DFT results

Within r²SCAN, Ga2B3N3P2 in No. 119 is found to have a near-Fermi-level density of states (DOS, window half-width ≈ 0.2 eV) of 0.228 states/eV per atom.

Within r2SCAN+rVV10, Co2Cu7 in No. 162 is found to have a near-Fermi-level density of states (DOS, window half-width ≈ 0.2 eV) of 0.427 states/eV per atom, a spin polarization around the Fermi energy of -29.81 % and a maximum local spin moment of 1.847 μB.

Within DFT-LDA, Rh6NiPt in No. 65 is found to have a near-Fermi-level density of states (DOS, window half-width ≈ 0.2 eV) of 1.573 states/eV per atom and a maximum local spin moment of 0.000 μB.

Within r²SCAN, Hf6Al2PN in C2/m (on the lattice of Ti6Al2PN) is found to have a near-Fermi-level density of states (DOS, window half-width ≈ 0.2 eV) of 0.425 states/eV per atom.

Ti5RuFe4 in No. 123 (+2.4% uniaxial strain along [110]) was studied in BEEF-vdW, where its near-Fermi-level density of states (DOS, window half-width ≈ 0.2 eV) equals 0.344 states/eV per atom, its elastic strain energy equals 5.121 meV/atom and its applied uniaxial stress (σ > 0 for tension) equals 5.457 GPa.

Ni2Se3 in No. 166 (on the lattice of Pd2Se3) was studied in r²SCAN, where its near-Fermi-level density of states (DOS, window half-width ≈ 0.2 eV) equals 0.700 states/eV per atom.

MnBGe in No. 11 was studied in optPBE-vdW, where its near-Fermi-level density of states (DOS, window half-width ≈ 0.2 eV) equals 0.248 states/eV per atom.

La2NP in No. 129 was studied in WC, where its near-Fermi-level density of states (DOS, window half-width ≈ 0.2 eV) equals 0.154 states/eV per atom.

SbGaSeTe2 in No. 160 was studied in DFT-LDA, where its near-Fermi-level density of states (DOS, window half-width ≈ 0.2 eV) equals 0.185 states/eV per atom.

Within WC, TaRu in No. 123 (at 12 GPa) is found to have a near-Fermi-level density of states (DOS, window half-width ≈ 0.2 eV) of 0.973 states/eV per atom and an average vF of 5.097 10⁵ m/s.

Within WC, Pd3S in No. 63 (+2% biaxial strain in the (010) plane, other dimensions held) is found to have a near-Fermi-level density of states (DOS, window half-width ≈ 0.2 eV) of 0.423 states/eV per atom.

Within GGA-PBEsol, Hf2TiCrN4 in No. 25 is found to have a near-Fermi-level density of states (DOS, window half-width ≈ 0.2 eV) of 0.387 states/eV per atom, a spin polarization around the Fermi energy of 2.26 % and a maximum local spin moment of 2.099 μB.

LaCu3Al2 in No. 191 was studied in MS-PBEl (remark: doubtful), where its near-Fermi-level density of states (DOS, window half-width ≈ 0.2 eV) equals 0.465 states/eV per atom.

Mg4LaAl3 in No. 123 (on the lattice of Mg4LaGa3) was studied in GGA-PBEsol, where its near-Fermi-level density of states (DOS, window half-width ≈ 0.2 eV) equals 0.380 states/eV per atom, its GH equals 32.37 GPa, its E_VRH equals 83.02 GPa, its C11 equals 95.11 GPa, its C12 equals 49.68 GPa and its C13 equals 44.69 GPa.

Ti2Ni4ZnAl in No. 164 was studied in DFT-LDA, where its near-Fermi-level density of states (DOS, window half-width ≈ 0.2 eV) equals 0.785 states/eV per atom.

BaCuSi2 in No. 63 was studied in GAM, where its near-Fermi-level density of states (DOS, window half-width ≈ 0.2 eV) equals 0.423 states/eV per atom.

Within r²SCAN, Ni5LiP in P4/mmm (+1.5% uniaxial strain along [110]) is found to have a near-Fermi-level density of states (DOS, window half-width ≈ 0.2 eV) of 0.835 states/eV per atom, a spin polarization around the Fermi energy of -58.72 %, a maximum local spin moment of 0.511 μB, an elastic strain energy of 1.492 meV/atom and an applied uniaxial stress (σ > 0 for tension) of 2.831 GPa.

Hf2Zr2N3 in R3m (+0.8% uniaxial strain along [0001]) was studied in r²SCAN, where its near-Fermi-level density of states (DOS, window half-width ≈ 0.2 eV) equals 0.631 states/eV per atom, its elastic strain energy equals 0.881 meV/atom and its applied uniaxial stress (σ > 0 for tension) equals 2.673 GPa.

Within GGA-PBEsol, NiH3 in No. 167 is found to have a near-Fermi-level density of states (DOS, window half-width ≈ 0.2 eV) of 0.184 states/eV per atom.

Within GGA-PBEsol, HfTi3Si2 in Fmm2 is found to have a near-Fermi-level density of states (DOS, window half-width ≈ 0.2 eV) of 0.505 states/eV per atom.

Within r2SCAN+SOC, Hf2Ti2IrCu in No. 123 (-3.6% biaxial strain in the (001) plane) is found to have a near-Fermi-level density of states (DOS, window half-width ≈ 0.2 eV) of 0.462 states/eV per atom, an elastic strain energy of 31.41 meV/atom and an average in-plane stress (σxx + σyy)/2 (tensile > 0) of -8.520 GPa.

Within r²SCAN, Y2Pt4CdGa in No. 164 is found to have a near-Fermi-level density of states (DOS, window half-width ≈ 0.2 eV) of 0.412 states/eV per atom.

Within r2SCAN-L, Hf2Pd3Au4 in No. 12 is found to have a near-Fermi-level density of states (DOS, window half-width ≈ 0.2 eV) of 0.324 states/eV per atom.

Within mBEEF, Al3Y3AgCuZn in No. 174 (on the lattice of Mg3Y3AgCuZn) is found to have a near-Fermi-level density of states (DOS, window half-width ≈ 0.2 eV) of 0.481 states/eV per atom.